DFT results

Task: estimate the hybrid DFT (HSE06) result for O vacancy close to the GaN(0001)/HfO2 interface (HfO2/GaN interface #2 (N-polar, (000-1)), 2.1 Å on the amorphous HfO2 side, bonded to 3 Hf) (remark: one site in one model).
Answer: net spin moment (charge state 0) 0.00 μB and shortest distance across the vacancy, Hf-Hf (charge state 0) 3.10 Å

Task: estimate the DFT-PBEsol result for Fe_6/AlN(10-10) (clean surface) (best structure from the search, no reaction with the substrate) (remark: the same calculation in r2SCAN+rVV10 missed its lab check; a larger cell may hold a lower, longer shape; the flat form isn't level).
Answer: binding energy per atom against isolated adatoms (positive if bound) 1.22 eV, energy to detach one atom as an isolated adatom 1.30 eV, energy per atom relative to the bulk metal 1.48 eV, binding energy per atom against free atoms (positive if bound) 4.18 eV, energy to split into adsorbed clusters of 4 and 2 atoms 1.59 eV and energy to split into adsorbed clusters of 3 and 3 atoms 2.23 eV

Q: What does ωB97X-D3(BJ) give for the transition state of the gas-phase oxidative addition Ir(Me-amd)(CO) + CH3OH → IrH(Me-amd)(CH3O)(CO) (singlet path; Me-amd: N,N'-dimethylacetamidinate)?
A: The O-H distance (breaking bond) is 1.38 Å, the O-H Mayer bond order (breaking bond) is 0.32, the Ir-O distance (forming bond) is 2.08 Å, the Ir-O Mayer bond order (forming bond) is 0.54, the Ir-H distance (forming bond) is 1.60 Å and the Ir-H Mayer bond order (forming bond) is 0.73.

Q: What does HSE06 on r2SCAN geometries give for an O atom (bonded to 2 In, 1 Ga and 1 Zn; 3.94 Å from the defect) at an O vacancy with one H 2.2 Å away (charge -1; as H on metal; the missing O was bonded to 4 In; the metals nearest to the vacant site are In at 1.8 Å, In at 2.0 Å, In at 2.4 Å, In at 2.6 Å and In at 3.7 Å) in a-InGaZnO (In:Ga:Zn = 3:1:1) (remark: such values missed their lab check; a learned potential made the glass; it may ionize in a larger cell; metals trap two of the electrons, and in HSE06 such forms are almost never as stable as charge +1)?
A: The quadrupole coupling C_Q of ¹⁷O is -2.74 MHz.